crystal, method, remark, result
"fluorinated α-Al2O3(0001), with 5.1 terminal F and 5.1 bridging F per nm²", r2SCAN+rVV10, "a thin slab's edges, which may be those of its other face", valence band maximum relative to the vacuum level -10.26 eV; conduction band minimum relative to the vacuum level -3.73 eV
bare β-Ga2O3(010), r2SCAN+rVV10, "the surface is metastable, as it has a lower form; a thin slab's edges, which may be those of its other face", valence band maximum relative to the vacuum level -6.41 eV; conduction band minimum relative to the vacuum level -4.49 eV
monolayer WSe2, r2SCAN+rVV10, "a thin slab's edges, which may be those of its other face", valence band maximum relative to the vacuum level -5.35 eV; conduction band minimum relative to the vacuum level -3.64 eV
free-standing monolayer 2H-WTe2, rev-vdW-DF2, such values missed their lab check, valence band maximum relative to the vacuum level -4.90 eV
β-Si3N4(0001) with 6.0 Si-H and 6.0 NH per nm², HSE06//r2SCAN+rVV10, "a thin slab's edges, which may be those of its other face", valence band maximum relative to the vacuum level -5.73 eV
"hydroxylated monoclinic ZrO2(-111), with 4.5 bridging OH per nm²", HSE06//r2SCAN+rVV10, "a thin slab's edges, which may be those of its other face", valence band maximum relative to the vacuum level -7.20 eV; conduction band minimum relative to the vacuum level -1.72 eV
"Si(111), with one OH on each top Si atom", HSE06//r2SCAN+rVV10, "an idealized termination; a thin slab's edges, which may be those of its other face", valence band maximum relative to the vacuum level -4.69 eV; conduction band minimum relative to the vacuum level -3.17 eV
bare rutile TiO2(110), r2SCAN+rVV10, "depends on the slab's thickness; a thin slab's edges, which may be those of its other face", valence band maximum relative to the vacuum level -7.53 eV; conduction band minimum relative to the vacuum level -5.30 eV
free-standing monolayer GaTe, r2SCAN+rVV10 + spin-orbit coupling, such values missed their lab check, valence band maximum relative to the vacuum level -5.41 eV
"GaN(10-10), with one OH on each top Ga and one H on each top N", r2SCAN+rVV10, "a thin slab's edges, which may be those of its other face", valence band maximum relative to the vacuum level -6.51 eV; conduction band minimum relative to the vacuum level -3.59 eV
free-standing monolayer WS2 (2H) under 4% biaxial tension, r2SCAN+rVV10, such values missed their lab check, valence band maximum relative to the vacuum level -5.69 eV